DFT results

Crystal	System	Functional	Remark	Result
isolated He⁰–Lu⁰ atom pair	lowest electronic state found, positive when Lu carries the partial positive charge	scalar-relativistic r2SCAN	-	dipole moment (0.8 Å apart) 1.54 D; dipole moment (0.9 Å apart) 1.45 D; dipole moment (1 Å apart) 1.16 D; dipole moment (1.1 Å apart) 0.79 D; dipole moment (1.2 Å apart) 0.41 D; dipole moment (1.3 Å apart) 0.05 D
gaseous MnI2	name: manganese diiodide	ωB97M-V without VV10//ωB97X-D3(BJ)	-	dipole moment 0.00 D
gaseous Si(CH3)3(NHSiH2NHSiH2OCH3)	-	ωB97X-D3(BJ)	-	dipole moment 1.15 D
gaseous Al(iPr-amd)(CH3)2	iPr-amd: N,N'-diisopropylacetamidinate	ωB97X-D3(BJ)	-	dipole moment 3.86 D
gaseous MoCl5I	-	PBE0-D3(BJ)	-	dipole moment 1.07 D; HOMO energy -8.19 eV; calculated HOMO-LUMO gap 2.46 eV; zero-point energy 19.0 kJ/mol; standard entropy at 298 K 446 J/(mol K); harmonic wavenumber of the strongest infrared band 387 cm-1
gaseous Ir(thd)(C2H4)2	thd: 2,2,6,6-tetramethyl-3,5-heptanedionato	PBE0-D3(BJ)	-	dipole moment 2.69 D; HOMO energy -5.70 eV; calculated HOMO-LUMO gap 4.30 eV; zero-point energy 1032.3 kJ/mol; standard entropy at 298 K 622 J/(mol K); harmonic wavenumber of the strongest infrared band 1575 cm-1
gaseous SiMe3F	name: fluorotrimethylsilane	ωB97M-V without VV10//ωB97X-D3(BJ)	-	dipole moment 1.83 D
gaseous NbCl4Br	-	PBE0-D3(BJ)	-	dipole moment 0.31 D; HOMO energy -8.77 eV; calculated HOMO-LUMO gap 4.49 eV; zero-point energy 16.5 kJ/mol; standard entropy at 298 K 413 J/(mol K); harmonic wavenumber of the strongest infrared band 402 cm-1
gaseous [Y(NMe2)3]2	-	PBE0-D3(BJ)	-	dipole moment 0.56 D; HOMO energy -5.44 eV; calculated HOMO-LUMO gap 4.64 eV; zero-point energy 1271.7 kJ/mol; standard entropy at 298 K 870 J/(mol K); harmonic wavenumber of the strongest infrared band 2936 cm-1
gaseous Ru(N(CH3)2)Cp(CO)2	-	ωB97X-D3(BJ)	-	dipole moment 3.09 D
gaseous [GaH2(vinyl)]2	-	PBE0-D3(BJ)	-	dipole moment 0.01 D; HOMO energy -7.81 eV; calculated HOMO-LUMO gap 6.57 eV; zero-point energy 298.4 kJ/mol; standard entropy at 298 K 415 J/(mol K); harmonic wavenumber of the strongest infrared band 1324 cm-1
isolated He⁰–Y⁰ atom pair	lowest electronic state found, positive when Y carries the partial positive charge	scalar-relativistic r2SCAN	-	dipole moment (0.07 Å apart) 0.31 D; dipole moment (0.1 Å apart) 0.03 D; dipole moment (0.125 Å apart) -0.11 D; dipole moment (0.15 Å apart) 0.01 D; dipole moment (0.2 Å apart) -0.19 D; dipole moment (0.25 Å apart) -0.14 D
gaseous P(tBu)Cl2	-	PBE0-D3(BJ)	-	dipole moment 2.56 D; HOMO energy -7.25 eV; calculated HOMO-LUMO gap 6.42 eV; zero-point energy 329.8 kJ/mol; standard entropy at 298 K 398 J/(mol K); harmonic wavenumber of the strongest infrared band 516 cm-1
gaseous TaH3	-	PBE0-D3(BJ)	spin-orbit coupling is treated only roughly	dipole moment 0.13 D; HOMO energy -5.62 eV; calculated HOMO-LUMO gap 2.86 eV; zero-point energy 41.8 kJ/mol; standard entropy at 298 K 252 J/(mol K); harmonic wavenumber of the strongest infrared band 1813 cm-1
gaseous TaCl4(iPr-amd)	iPr-amd: N,N'-diisopropylacetamidinato	PBE0-D3(BJ)	-	dipole moment 6.63 D; HOMO energy -7.04 eV; calculated HOMO-LUMO gap 4.19 eV; zero-point energy 657.8 kJ/mol; standard entropy at 298 K 626 J/(mol K); harmonic wavenumber of the strongest infrared band 1541 cm-1
gaseous Al(C2H5)I2	-	ωB97X-D3(BJ)	-	dipole moment 1.84 D
gaseous Si(OMe)(OEt)	name: ethoxo(methoxo)silicon	ωB97M-V without VV10//ωB97X-D3(BJ)	-	dipole moment 1.75 D
gaseous W(C6H6)2	-	PBE0-D3(BJ)	-	dipole moment 0.00 D; HOMO energy -3.87 eV; calculated HOMO-LUMO gap 3.20 eV; zero-point energy 533.7 kJ/mol; standard entropy at 298 K 396 J/(mol K); harmonic wavenumber of the strongest infrared band 3201 cm-1
gaseous SiMeBr	name: bromo(methyl)silicon	ωB97M-V without VV10//ωB97X-D3(BJ)	-	dipole moment 1.88 D
gaseous SH(OMe)	name: hydrido(methoxo)sulfur	ωB97M-V without VV10//ωB97X-D3(BJ)	-	dipole moment 1.67 D
gaseous Y(EtCp)3	name: tris(ethylcyclopentadienyl)yttrium	ωB97M-V without VV10//ωB97X-D3(BJ)	-	dipole moment 1.11 D
gaseous TaMe	-	PBE0-D3(BJ)	-	dipole moment 0.12 D; HOMO energy -4.77 eV; calculated HOMO-LUMO gap 2.68 eV; zero-point energy 84.8 kJ/mol; standard entropy at 298 K 277 J/(mol K); harmonic wavenumber of the strongest infrared band 1143 cm-1
gaseous CH3Br	-	ωB97X-D3(BJ)	-	dipole moment 1.89 D
an isolated pair of neutral Fe and Ga atoms	lowest electronic state found, positive if the Ga end is positive	scalar-relativistic r2SCAN	-	dipole moment (2 Å apart) -0.81 D; dipole moment (2.2 Å apart) -0.78 D
isolated Zr⁰–Nb⁰ atom pair	lowest electronic state found, positive when Nb carries the partial positive charge	scalar-relativistic r2SCAN	-	dipole moment (1.3 Å apart) -0.04 D; dipole moment (1.4 Å apart) -0.20 D; dipole moment (1.5 Å apart) -0.37 D; dipole moment (1.6 Å apart) -0.53 D; dipole moment (1.8 Å apart) -0.54 D; dipole moment (2 Å apart) -0.71 D
an isolated pair of neutral As and Sr atoms	lowest electronic state found, positive if the Sr end is positive	scalar-relativistic r2SCAN	-	dipole moment (0.7 Å apart) 3.30 D; dipole moment (0.8 Å apart) 3.59 D; dipole moment (0.9 Å apart) 3.79 D; dipole moment (1 Å apart) 3.91 D; dipole moment (1.1 Å apart) 4.01 D; dipole moment (1.2 Å apart) 0.77 D
gaseous TiCl3	name: titanium trichloride	ωB97M-V without VV10//ωB97X-D3(BJ)	-	dipole moment 0.00 D
gaseous PbF	-	PBE0-D3(BJ)	spin-orbit coupling is treated only roughly	dipole moment 3.49 D; HOMO energy -4.76 eV; calculated HOMO-LUMO gap 1.79 eV; zero-point energy 3.1 kJ/mol; standard entropy at 298 K 250 J/(mol K); harmonic wavenumber of the strongest infrared band 519 cm-1
an isolated pair of neutral Zr and Bi atoms	lowest electronic state found, positive if the Bi end is positive	scalar-relativistic r2SCAN	-	dipole moment (2.4 Å apart) -4.54 D
isolated F⁰–Ti⁰ atom pair	lowest electronic state found, positive when Ti carries the partial positive charge	scalar-relativistic r2SCAN	-	dipole moment (0.125 Å apart) -1.67 D; dipole moment (0.15 Å apart) -2.04 D; dipole moment (0.2 Å apart) -2.06 D; dipole moment (0.25 Å apart) 1.70 D; dipole moment (0.3 Å apart) 1.68 D; dipole moment (0.35 Å apart) 1.31 D
gaseous BiMe	-	PBE0-D3(BJ)	-	dipole moment 0.28 D; HOMO energy -5.74 eV; calculated HOMO-LUMO gap 3.37 eV; zero-point energy 91.7 kJ/mol; standard entropy at 298 K 272 J/(mol K); harmonic wavenumber of the strongest infrared band 474 cm-1
gaseous La(SMe)3	name: tris(methanethiolato)lanthanum	ωB97M-V without VV10//ωB97X-D3(BJ)	-	dipole moment 0.04 D